DFT results

| Crystal | System | Theory | Minimum Nb–F distance between central atom and ligand [Å] | Maximum centre-to-ligand Nb–F distance [Å] | r(Nb-N) [Å] | θ<sub>min</sub>(F–Nb–F) [degrees] | ∠(F–Nb–F)_max [degrees] | Minimum bond angle θ(F–Nb–N) [degrees] |
|---|---|---|---|---|---|---|---|---|
| gaseous NbF4(NHtBu) | name: (tert-butylamido)tetrafluoroniobium | ωB97X-D3(BJ) | 1.864 | 1.880 | 1.920 | 90 | 179 | 89 |